First-principles data

DFT-LDA gives the (010) orthorhombic MgTe surface in Pmmn (21.0-Å-thick slab) an EA of 3.67 eV.
DFT (PBEsol) predicts that the (100) tetragonal Cs₂SnCl₄Br₂ surface in I4/mmm (3.8-Å-thick slab) has an EA of 4.14 eV.
DFT-LDA gives the (001) monoclinic Li₄SeO₅ surface in C2/c (15.5-Å-thick slab) an EA of 2.89 eV.
DFT (r2SCAN) predicts that the (100) monoclinic Ba₂Cu₂Cd₂S₅ surface in C2/m (13.2-Å-thick slab) has an EA of 2.25 eV.
TM predicts that the (001) monoclinic Tl₂CO₃ surface in C2/m (12.8-Å-thick slab) has an EA of 2.72 eV.
rev-vdW-DF2 predicts that a two-dimensional crystal of triclinic H₄Al₂Si₂O₉ in P1 (number of layers: 1) (remark: doubtful) has an EA of 4.44 eV.
LAK gives the (010) monoclinic Mg₃S₂Se surface in Cc (18.3-Å-thick slab) an EA of 2.83 eV.
r2SCAN+rVV10 predicts that the (11-20) surface of LaSF in P-6m2 (16.4 Å film) has an EA of 3.15 eV.
HSE12s predicts that the (10-11) surface of SrMg2P2O8 in P-3 (11.8 Å film) has an EA of 1.59 eV.
DFT (r2SCAN) gives the (112̄0) rhombohedral ordered Mg₀.₅Cd₀.₅Te surface in R3m (11.4-Å-thick slab) an EA of 3.48 eV.
vdW-DF-cx gives a two-dimensional crystal of monoclinic SiTe in C2 (number of layers: 1) an EA of 3.71 eV.
HSE12 predicts that a (112̄0) slab of Rb₂YScS₄ (~8 Å thick, outermost Rb replaced by Na) has an EA of 1.38 eV.
DFT (PBEsol) predicts that the (110) cubic Ca₂AuBi surface in Fm3̄m (10.6-Å-thick slab) has an EA of 3.28 eV.
HLE17 gives the (010) orthorhombic InAl₂As₃ surface in Pmn2₁ (12.4-Å-thick slab) an EA of 4.39 eV.
hybrid DFT (HSE06) gives the (112̄0) hexagonal BaCuSb surface in P6₃/mmc (4.5-Å-thick slab) an EA of 2.15 eV.
HISS gives a sheet of V2CdBr6 an EA of 2.88 eV.
r2SCAN+D3(BJ) predicts that the (100) surface of Ag2SnSTe2 in Cmc21 (13.2 Å film) has an EA of 4.46 eV.
hybrid DFT (HSE06) predicts that the (100) orthorhombic Rb₂GeClBr₃ surface in Immm (12.9-Å-thick slab) has an EA of 3.02 eV.
r2SCAN+rVV10 predicts that the (010) orthorhombic Cd₂SnO₄ surface (9.9-Å-thick slab) has an EA of 4.92 eV.
TASK gives the (100) tetragonal Mg₂AgGaS₄ surface in I4̄2m (11.4-Å-thick slab) an EA of 3.77 eV.
DFT (r2SCAN) gives the (11-20) surface of RbNaTlBi in R3m (5.3 Å film) an EA of 1.61 eV.
DFT (r2SCAN) gives the (100) orthorhombic KNOF₂ surface in Pnma (13.8-Å-thick slab) an EA of 3.69 eV.
mTASK predicts that a two-dimensional crystal of monoclinic Pt₂SSe₂Te in P2₁ (thickness of 4 layers) (remark: doubtful) has an EA of 5.14 eV.
DFT (PBEsol) predicts that the (010) monoclinic TaO₂ surface in P2₁/c (4.8-Å-thick slab) has an EA of 4.35 eV.
DFT (r2SCAN) gives the (010) orthorhombic ZnGaNO surface in Pmc2₁ (5.6-Å-thick slab) an EA of 4.18 eV.
hybrid DFT (HSE06) gives the (112̄0) rhombohedral Ta₂RuNiSi₂ surface in R3m (8.1-Å-thick slab) an EA of 4.24 eV.
hybrid DFT (HSE06) predicts that the (100) tetragonal CaNiO₃ surface in I4/mcm (5.0-Å-thick slab) (remark: doubtful) has an EA of 5.52 eV.
MGGAC gives the (100) orthorhombic ordered PbS₀.₇₅Se₀.₂₅ surface in Pmmn (10.5-Å-thick slab) an EA of 4.23 eV.
DFT (r2SCAN) gives the (100) orthorhombic Sr₂MgSb₂ surface in Cmc2₁ (9.5-Å-thick slab) an EA of 2.85 eV.
DFT (r2SCAN) gives the (112̄0) rhombohedral RbAlSbH surface in R3m (17.5-Å-thick slab) an EA of 2.26 eV.
DFT (PBEsol) predicts that the (010) barytocalcite BaCaC₂O₆ surface (7.8-Å-thick slab) has an EA of 1.63 eV.
r2SCAN+D3(BJ) predicts that the (010) monoclinic Al₃B₂P₄As surface in Cm (7.1-Å-thick slab) has an EA of 4.42 eV.